With r2SCAN+rVV10, we obtain for PuI₂Cl₆ in C2/c an absolute difference between majority- and minority-spin VBM energies of 0.00 eV and a CBM offset between the two spin channels of 1.23 eV.
With r2SCAN+U+rVV10, we obtain for Na₂Ni(C₅O₅)₂·6H₂O in P1̄ an absolute difference between majority- and minority-spin VBM energies of 0.04 eV and a CBM offset between the two spin channels of 0.01 eV.
Calculations on NaGdP₄O₁₂ in P2₁/c with r2SCAN yield an absolute difference between majority- and minority-spin VBM energies of 0.00 eV and a CBM offset between the two spin channels of 1.26 eV.
Calculations on Ca₂BiCrO₆ in Cmc2₁ with r2SCAN+U yield an absolute difference between majority- and minority-spin VBM energies of 1.13 eV and a CBM offset between the two spin channels of 0.90 eV.
Calculations on Mn₃FeSn₂(PO₄)₆ in P1 with r2SCAN+U yield an absolute difference between majority- and minority-spin VBM energies of 1.56 eV and a CBM offset between the two spin channels of 1.35 eV.
Calculations on AgCuScF₆ in C2/c with r2SCAN+U yield an absolute difference between majority- and minority-spin VBM energies of 0.02 eV and a CBM offset between the two spin channels of 1.79 eV.
Calculations on TlIrF₆ in R3̄ with r2SCAN yield an absolute difference between majority- and minority-spin VBM energies of 0.32 eV and a CBM offset between the two spin channels of 2.77 eV.
Calculations on KSr₂F₆ in Immm with r2SCAN yield an absolute difference between majority- and minority-spin VBM energies of 0.00 eV and a CBM offset between the two spin channels of 6.15 eV.
Calculations on C10H18Cu3N4O16P4 in P-1 with r2SCAN+rVV10 yield an absolute difference between majority- and minority-spin VBM energies of 0.09 eV and a CBM offset between the two spin channels of 0.27 eV.
Calculations on Na₆TiBr₈ in R3̄m with r2SCAN+U+rVV10 yield an absolute difference between majority- and minority-spin VBM energies of 2.36 eV and a CBM offset between the two spin channels of 0.56 eV.
Calculations on EuMgF4 in Cmcm with r2SCAN yield an absolute difference between majority- and minority-spin VBM energies of 6.32 eV and a CBM offset between the two spin channels of 0.48 eV.
Calculations on KCrGeS₃ in P2₁/m with r2SCAN yield an absolute difference between majority- and minority-spin VBM energies of 0.13 eV and a CBM offset between the two spin channels of 0.43 eV.
With r2SCAN+rVV10, we obtain for La10Os2I15 in P-1 an absolute difference between majority- and minority-spin VBM energies of 0.03 eV and a CBM offset between the two spin channels of 0.01 eV.
Calculations on Tm₅Re₂O₁₂ in C2/m with r2SCAN yield an absolute difference between majority- and minority-spin VBM energies of 0.32 eV and a CBM offset between the two spin channels of 0.18 eV.
Calculations on C₃₀H₂₄CoN₄O₈ in P1̄ with r2SCAN+rVV10 yield an absolute difference between majority- and minority-spin VBM energies of 0.30 eV and a CBM offset between the two spin channels of 0.04 eV.
Calculations on Fr2NaPuCl6 in Fm-3m with r2SCAN+U yield an absolute difference between majority- and minority-spin VBM energies of 1.84 eV and a CBM offset between the two spin channels of 1.68 eV.